DFT results

formula  method  remark  result
the gas-phase ligand exchange Al(CH3CH(CH3)O)(CH3)2 + GeH4 → AlH(CH3)2 + GeH3OCH(CH3)2  ωB97X-D3(BJ)  -  activation entropy at 298 K and 1 bar (from separated reactants, singlet path) -174.1 J/(mol K); zero-point contribution to the activation enthalpy (from separated reactants, singlet path) 7.6 kJ/mol
vapor-phase conversion of MoF5 and SiH2I2 into MoF4I and SiH2FI by exchange of ligands  ωB97X-D3(BJ)  -  activation entropy at 298 K and 1 bar (from separated reactants, doublet path) -186.1 J/(mol K); zero-point contribution to the activation enthalpy (from separated reactants, doublet path) 4.5 kJ/mol
gas-phase conversion of TaBr2Cl3 to TaBrCl4 via protonolysis by HCl with release of HBr  ωB97X-D3(BJ)  -  activation entropy at 298 K and 1 bar (from separated reactants, singlet path) -150.9 J/(mol K); zero-point contribution to the activation enthalpy (from separated reactants, singlet path) -3.3 kJ/mol
gas-phase conversion of RuH(O)F3 to RuH2(O)F2 via protonolysis by H2 with release of HF  ωB97X-D3(BJ)  a species has a lower, rearranged form  activation entropy at 298 K and 1 bar (from separated reactants, singlet path) -117.9 J/(mol K); zero-point contribution to the activation enthalpy (from separated reactants, singlet path) 12.1 kJ/mol